Calculated properties

DFT-r2SCAN run on YAlIn2F8 [P-1] finished: average distance between Y and its 6 nearest neighbours = 2.185 Å